Within r2SCAN+rVV10, t-Hf₀.₂₅Zr₀.₇₅O₂:Ca (P42/nmc) with 3.12% Ca on the cation sublattice and 1.56% charge-compensating V_O on the O sublattice (zero pressure, one Zr₂₄Hf₇CaO₆₃ SQS) is found to have a Q_Bader(Zr), mean of 2.69 e.